HSE06 hybrid DFT run on m-hafnium oxide, oxygen self-interstitial, spin magnetic moments of 0 and 1 μB in charge states +2 and +1, respectively finished: configuration-coordinate difference ΔQ between the q = +2 and q = +1 equilibrium geometries = 4.87 amu^½ Å, ΔR_max between charge states +2 and +1 = 0.52 Å